r²SCAN+rVV10 run on lutetium thiophosphate in #14, (0 1 0) face, top layer half a layer of S, then half a layer of S, Lu, PS, 2 S, PS, Lu, 2 S, 2 S and Lu finished: γ_surf = 0.34 J/m2
r²SCAN with HSE06 band edges run on titanite (calcium titanium silicate) in #15, Ti vacancy finished: no. of unpaired electrons for defect charge -2 = 0.00, no. of unpaired electrons for defect charge -4 = 0.00
HSE06 run on Cu3Fe4V6O24 in P1, (01-1) surface, ending in O over half a plane of Cu2O2 and VO, from the bulk band edges finished: E_vac − E_VBM = 7.90 eV
r²SCAN+rVV10 run on Tl4SnS3 in P4/ncc finished: formation energy per atom = -0.42 eV atom⁻¹
r²SCAN with HSE06 band edges run on spinel Y2MgS4 in Fd-3m, Y on Mg's site, in the growth that favours it most (remark: further charges may be stable) finished: formation energy at the VBM for charge state +1 = -2.10 eV, formation energy at the VBM for charge state 0 = 0.63 eV
r²SCAN+rVV10 run on NbTeSe in #156 finished: NN Nb–Se separation = 2.60 angstrom, NN Nb–Te separation = 2.80 angstrom
r2SCAN run on MnCu2AgSe4 in #121, (0 0 1) face, top layer half a layer of Cu, then 2 Se finished: vacuum work function = 5.77 eV
HSE06 run on zircon scandium vanadate, interstitial H atom (remark: further charges may be stable) finished: E_ZPL (hole capture, initial charge 0) = 3.10 eV, relaxation energy for hole capture in charge state 0 = 1.29 eV, average vibrational quantum for hole capture by a center of charge 0 = 86 meV, lower bound on the HR factor for hole capture at charge 0 = 14.9, ΔEb (classical, nonradiative hole capture, q = 0) = 0.63 eV, emission peak energy for radiative hole capture in charge state 0 = 1.81 eV